1. FeMgF4, slab model of the (100) surface, film thickness ca. 10 Å, Miller indices {110} in the underlying tetragonal lattice, Br substitution at the outermost F positions: DFT (PBEsol) (remark: doubtful) E_vac − EF 5.14 eV
2. GaInAlAs3 (space group Cc): DFT (PBE) V/N 25.7 Å³/atom